| formula | space group | theory | remark | hole effective mass (harmonic mean over directions) [m0] |
|---|---|---|---|---|
| Sr2ZrPbO6 | Fm-3m, no. 225 | DFT-PBE | doubtful | 1.300 |